TaWGe (tantalum tungsten germanide) (space group P-62m), (10-10) face, film thickness 12.2 Å | PBEsol | DOS near E_F (about ±0.2 eV) 0.548 states/eV per atom
intermetallic Cu3Al(11-20) slab (space group P3m1), film thickness 5.3 Å | r2SCAN | DOS near E_F (about ±0.2 eV) 0.384 states/eV per atom
rock-salt uranium monoantimonide(001) slab, film thickness 12.2 Å | TM | DOS near E_F (about ±0.2 eV) 1.672 states/eV per atom | spin polarisation of the electronic states near the Fermi level 72.64 % | maximum spin magnetic moment on a single atom 2.498 Bohr magnetons
Au3SnSb2 (gold tin antimonide) (space group I4/mmm), (100) face, film thickness 6.0 Å | PBEsol | DOS near E_F (about ±0.2 eV) 0.486 states/eV per atom